First-principles data

According to transition-state theory on optB88-vdW//r2SCAN+rVV10, the reaction Et2S → C2H5S* + C2H5* (Et2S = diethyl sulfide) on clean (100) surface of TiN (at a gas pressure of 10 Pa, in a 1.16 nm² simulation cell) (remark: r2SCAN+rVV10 missed its lab check on sticking probabilities) has an Arrhenius activation energy at 250 °C, relative to the adsorbed state of 1.03 eV, a log k (base 10, k in s⁻¹) for the surface reaction from the adsorbed state at 250 °C of 4.3, a common logarithm of the rate coefficient for the reverse process (per second) at 250 °C of -0.7 and a base-10 logarithm of the per-site forward rate in s⁻¹ at 250 °C, assuming no reverse reaction of 1.2.
At the ωB97M-V//r2SCAN+rVV10 with a CCSD(T) cluster correction level, the reaction O-MoCl2(OH)2* + H2O → O-MoCl(OH)3* + HCl (co-reactant's ligand exchange; following O-H* + MoCl5 → O-MoCl4* + HCl and then O-MoCl4* + H2O → O-MoCl3(OH)* + HCl and then O-MoCl3(OH)* + H2O → O-MoCl2(OH)2* + HCl; the grafted Mo is bonded to one O of the surface) on α-cristobalite SiO2(101) with single silanols (one OH per surface Si) at 4.9 per nm² (periodic surface cell, 1.63 nm²) (remark: not checked against measurements) shows an adsorption energy of the reactant before it reacts (negative values mean binding) of -0.81 eV.
According to LAK on r2SCAN geometries, an H atom (neighbours In at 1.86 Å (which has 5 O), In at 1.88 Å (5 O), In at 2.35 Å (5 O); nearest O at 2.42 and 2.45 Å) at an O vacancy holding one H (charge -1; as H on metal; the missing O was bonded to 3 In; nearest metals In at 1.9 Å, In at 2.0 Å, In at 2.2 Å, Zn at 3.0 Å and In at 3.1 Å) in amorphous InGaZnO4 (remark: such values missed their lab check, which had only other elements; a learned potential made the glass; it may ionize in a larger cell; metals trap two of the electrons, and in HSE06 such forms are almost never as stable as charge +1) has a ²H quadrupole coupling constant C_Q of 0.062 MHz and a quadrupolar asymmetry of 0.38.
At the HSE06 on r2SCAN geometries level, a Zn atom (bonded to 4 O; 3.86 Å from the defect) at an O vacancy holding one H (charge -1; as H on metal; the missing O was bonded to 2 Ga and 1 Zn; nearest metals Ga at 1.6 Å, Ga at 1.7 Å, Zn at 2.1 Å, Zn at 2.6 Å and Zn at 3.5 Å) in gallium zinc oxide (amorphous, 1 Ga per 2 Zn) (remark: such values missed their lab check; a learned potential made the glass; metals trap two of the electrons, and in HSE06 such forms are almost never as stable as charge +1) shows a nuclear quadrupole coupling constant C_Q of ⁶⁷Zn of 14.0 MHz.
At the PBEsol on r2SCAN geometries level, an excess Na atom in non-crystalline Si3N4 (E_F at midgap) (remark: not checked against measurements; a learned potential made the glass; the guest binds to a flaw of the glass in some cells) shows a charge state with the lowest formation energy of 1 e.
At the RPBE//rev-vdW-DF2 level, HCl(ads) + O(ads) → OH(ads) + Cl(ads) on Al/Ni-terminated NiAl(110) (remark: a lower minimum lies just before the saddle) shows an activation energy E_a (reference: reactants adsorbed separately) of 0.11 eV.
According to HISS, an N dangling bond (backed by three Ga) near the interface of Al2O3 on Al0.25Ga0.75N(0001) (1.0 Å into the Al0.25Ga0.75N from interface 2, the N face, (000-1), of Al0.25Ga0.75N against Al2O3, total charge +1, reaction: among the atoms of N-H + H on an anion, a step that breaks N-H and O-H and forms N-H and O-H) (remark: one path at one site in one model; not checked against measurements) has a reaction energy of 0.00 eV.
According to PBEsol with a finer k-mesh on r2SCAN+rVV10 geometries, a zero-bias MIM junction of FE Hf0.5Zr0.5O2(001) (Pca2_1) with Mo(110) on both sides (8-cation-layer monodomain film, cation-ordered, biaxially strained by +2%, sharp interfaces, bcc Mo electrodes strained to the film lattice, P referenced to cubic fluorite) (remark: the same calculation in HSE06 missed its lab check) has an n-type Schottky barrier with polarisation pointing away from the interface of 1.31 eV, an n-type Schottky barrier with polarisation pointing towards the interface of 1.22 eV, a hole injection barrier at the electrode from which the polarization points away of 2.71 eV and a p-type Schottky barrier with polarisation pointing towards the interface of 2.79 eV.
At the optB88-vdW//rev-vdW-DF2 level, the reaction cyclo[CH(SiI)CHCHCHCH]* → cyclo[CH(Si)CHCHCHCH]* + I* on Si-terminated TaSi2(10-12) (remark: the same calculation in rev-vdW-DF2 missed its lab check; the barrier may be too low, as DFT didn't follow the whole path) shows a reaction barrier measured from the adsorbed reactant of 0.12 eV.
At the r2SCAN+rVV10 level, aluminum–scandium co-doped tetragonal HfO2 (P42/nmc), on 6.25% and 6.25% of cation sites respectively, with 3.12% of O sites vacant as compensation (stress-free, Hf28Al2Sc2O62 SQS supercell, one configuration) (remark: the tetragonal cell is distorted, and is tetragonal only on average) shows a theoretical density of 9.727 g/cm^3 and an effective IR-active phonon frequency of 263 cm^-1.
At the optB88-vdW//rev-vdW-DF2 level, the reaction NbH3Cp2* → NbH3(cyclo[CCHCHCHCH])(Cp)* + H* on Si-terminated NbSi2(10-12) (remark: the same calculation in rev-vdW-DF2 missed its lab check; the barrier may be far too high, as the path may not begin at the reactant's lowest pose) shows a reaction barrier measured from the adsorbed reactant of 0.48 eV and an E_a,app (from the gas-phase reactant) of -1.06 eV.
According to ωB97M-V/SMD//B3LYP-D4, the aqueous cleavage of the Si-N bond of Si(OH)2-NH in the ring Si(OH)2NH(SiH2NH)2 (a cluster model of silicon nitride) by acid hydrolysis with H3O⁺ (3 further explicit waters, etchant at 1 mol/L, an alternative to the lowest path found, associative path) (remark: this method missed its lab check; ωB97M-V's Si-N barriers are far below those from measured etch rates) has a largest free energy barrier at 25 °C measured from the reactants or any preceding minimum of 45.0 kJ mol⁻¹.
According to harmonic transition-state theory on optB88-vdW//rev-vdW-DF2, the reaction iPr-amd* + NH3* → HiPr-amd* + NH2* on Co(0001) (HiPr-amd: N,N'-diisopropylacetamidine, iPr-amd: N,N'-diisopropylacetamidinate) (remark: the same calculation in rev-vdW-DF2 missed its lab check on barriers) has a lg(k_f/s⁻¹) at 200 °C, site-normalised, unit coverages of 1.9, a lg(k_f/s⁻¹) at 300 °C, site-normalised, unit coverages of 3.6, a lg(k_f/s⁻¹) at 400 °C, site-normalised, unit coverages of 4.8 and a log10 of the reverse reaction rate per site in s⁻¹ at unit coverages and 300 °C of 8.0.
At the optB88-vdW//rev-vdW-DF2 level, CH3N(CH)CCHN(CH2)CH2* ⟶ CH3N(C)CCHN(CH2)CH2* + H* at the Ni-terminated (100) facet of δ-phase Ni2Si (lattice constants b < a < c) (remark: not checked against measurements) shows a reaction energy with each species adsorbed separately of 0.56 eV.
At the PBEsol on HSE06 geometries level, interstitial H (charge +1; 4.5 Å into the 4H-SiC from the interface at the Si face (0001) of 4H-SiC; nearest its centre are H at 0.0 Å, C at 1.1 Å and Si at 1.7 Å) in a stack of SiO2/4H-SiC structure with polar interfaces (remark: atoms' shifts narrowly missed their lab check; one small model of the interface) shows a defect-induced initial-state ΔE_B(C 1s) for one atom at a distance of 1.1 Å from the defect center of 1.07 eV, a defect-induced initial-state ΔE_B(Si 2p) for one atom at a distance of 1.7 Å from the defect center of 1.10 eV, a defect-induced initial-state ΔE_B(Si 2p) for one atom at a distance of 2.1 Å from the defect center of 0.48 eV, a defect-induced initial-state ΔE_B(C 1s) for one atom at a distance of 2.3 Å from the defect center of 0.72 eV, a defect-induced initial-state ΔE_B(Si 2p) for one atom at a distance of 2.4 Å from the defect center of 0.38 eV and a defect-induced initial-state C 1s binding-energy shift for one atom 2.6 Å from the defect center (lower-valued of 2 site types at that distance) of 0.46 eV.
According to HSE06 on r2SCAN geometries, the silicon recoil atom in Si (space group Fd-3m) (E_PKA = 14.3 eV, one run, T = 0 K, 144 atoms, CN = 4 (Si), initial velocity along [-1 -0.48 0.9], 16° off the PKA→bonded neighbor vector, impact parameter b = 0.7 Å to Si 2.3 Å ahead) (remark: not checked against measurements) has a max. PE over trajectory frames (perfect lattice taken as zero) of 12.71 eV.
At the HSE06-D3(BJ)//r2SCAN+rVV10 level, the reaction Ni* + F* + Hhfac(g) → Ni(hfac)* + HF(g) at a top Ni atom (originally bonded to 5 F) on (110) facet of NiF2 (1.20 nm^2 surface supercell) (remark: not checked against measurements) shows a reaction energy of ligand uptake of -0.59 eV.
According to rev-vdW-DF2, atomic C adsorbed on Co/Si-terminated CoSi2(110) has a d_min(C–Si), adsorbate C to surface Si of 1.81 Å and a d_min(C–Co), adsorbate C to surface Co of 1.92 Å.
According to optB88-vdW//rev-vdW-DF2, the reaction CHNH2* → CHNH* + H* on Si-terminated Mo3Si(110) (remark: the same calculation in rev-vdW-DF2 missed its lab check) has a reaction barrier measured from the adsorbed reactant of 1.20 eV.
According to optB88-vdW//rev-vdW-DF2, Ru(dmbd)(CO)3 adsorbed on Ru(0001) precovered with 3.8 NH per nm² (1.59 nm² cell, dmbd: 2,3-dimethylbutadiene) (remark: the same calculation in rev-vdW-DF2 missed its lab check on clean surfaces) has a surface binding energy of the adsorbate, E_b (negative if bound) of -2.99 eV.
At the r2SCAN + Boltzmann transport with a constant mean free path level, the La-Rh compound La2Rh7 (space group R-3m) (r2SCAN-optimized geometry) (remark: not checked against measurements) shows an orbital MR (B ⊥ I, Bλ = 100 T nm, three-axis average) of 5.8 %, an orbital MR (B ⊥ I, Bλ = 1000 T nm, three-axis average) of 90 %, a longitudinal orbital magnetoresistance Δρ/ρ at Bℓ = 100 T nm, averaged over three axes of 2.9 % and a longitudinal orbital magnetoresistance Δρ/ρ at Bℓ = 1000 T nm, averaged over three axes of 32 %.
According to rev-vdW-DF2//r2SCAN+rVV10, the reaction C2F3O2* + H2 → CF3COOH + H* at a full inhibitor layer of CF3COOH (bound by CF3COOH + NH2* → C2O2F3* + NH3; 3.4 per nm²) on amorphous Si3N4 with 4.3×10¹⁴ cm⁻² NH2 and 4.3×10¹⁴ cm⁻² NH (simulation cell cross-section 1.16 nm²) (remark: r2SCAN+rVV10 missed its lab check on layers' densities and losses; its edge-sharing tetrahedra may be unusually reactive; one patch of a glass that a learned potential made; the slab has a lower form) has an activation energy from the adsorbed state of 1.92 eV, a transition-state level, with the zero of energy at the separated reactants of 1.80 eV, a final-state energy with products adsorbed, relative to reactants at infinite separation of 0.20 eV, a reaction energy to the fully separated products, referenced to the separated reactants of 0.99 eV and an E_des of the gaseous product of 0.79 eV.
At the HSE06 (relaxed in HSE06) level, N on O's site in amorphous In2O3 (at an O site originally bonded to In at 2.12 Å, In at 2.13 Å, In at 2.26 Å, In at 2.36 Å) (remark: a learned potential made the glass; not checked against measurements, and a related check on crystals missed; the RPA puts such levels lower in energy; one site in one model) shows a transition level ε(+1/−1) measured down from the CBM of 0.50 eV.
According to PBEsol on r2SCAN+rVV10 geometries, a short-circuited TaN(111)/Ga0.67Sc0.33N(0001)/TaN(111) capacitor with a wurtzite film and Ta-terminated electrodes (monodomain film with 8 cation planes, chemically ordered with the minority cation in zigzag chains, lattice mismatch taken up by straining the rocksalt TaN) (remark: the same calculation in HSE06 missed its lab check; the electrode is strained by up to 6.5%; an interface reacted) has an n-type Schottky barrier with polarisation pointing away from the interface of 1.52 eV, an n-type Schottky barrier with polarisation pointing towards the interface of 0.85 eV, a hole injection barrier at the electrode from which the polarization points away of 1.47 eV and a p-type Schottky barrier with polarisation pointing towards the interface of 2.14 eV.